Computed values

trigonal ordered Hf0.5Zr0.5SeTe (P-3m1), (0001) biaxial strain, ε = -0.5% by r²SCAN+D3(BJ) => out-of-plane strain normal to (0001) 0.223 %
InGaTe2 (I4/mcm), -1% uniaxial strain along [100] by GGA-PBEsol => average volume per atom 28 Å³/atom
GaAlAsSb (P3m1), at 4 GPa by HSE => theoretical band-gap energy 1.1 eV
orthorhombic indium telluride In2Te (Cmcm), (100) biaxial strain, ε = +2% by HISS+SOC => theoretical band-gap energy 0.0 eV